DFT results

Task: estimate the r²SCAN+D3(BJ) result for the (010) surface plane of Cu2HgSiS3Se (No. 8) (11.6 Å film).
Answer: specific surface energy 0.69 J/m²

Q: What does PBEsol give for a film with its surfaces parallel to the (110) planes of TiRu intermetallic (about 9 Å thick)?
A: The unit cell dimension a is 3.046 Å, the b-axis lattice constant is 4.308 Å, the average nearest-neighbor distance is 2.573 Å and the thickness between the outermost atoms is 6.449 Å.

Task: estimate the MACE-MPA-0 (machine-learned potential) result for Ga at the Ge position (next to 2 Ge and 2 Si) in Sn2Ge3Si7 (No. 8) (1 in 9).
Answer: substitution energy E_sub 0.07 eV

Q: What does HSE06 give for Sc4GeTe4 (No. 12)?
A: The density of states within about 0.4 eV of the Fermi energy is 0.073 states/eV per atom.